DFT results

Within B3LYP-D4/C-PCM with no outer waters, aqueous [Ce(C4H4O6)(OH)(H2O)5] (distorted pentagonal bipyramidal, doublet, ligand bound by 1 carboxyl O, protonated at alcohol O ×2; ligand, in any protonation state: L-tartrate) is found to have a cerium–carboxyl oxygen bond length of 2.473 Å, a Ce–OH distance of 2.196 Å, a length of the shortest Ce–OH₂ bond of 2.575 Å and a maximum Ce–O distance to coordinated water of 2.635 Å.